Calculated properties

With ωB97M-V//r2SCAN+rVV10, we obtain for HfCl4 adsorbed on amorphous SiO2 surface with a Si-CH3 density of 4.1 nm⁻² (1.45 nm² of surface per supercell) (remark: not checked against measurements; one patch of a glass that a learned potential made; the slab may have a lower form) a molecular adsorption energy, E(surface + molecule) − E(surface) − E(molecule) of -1.07 eV.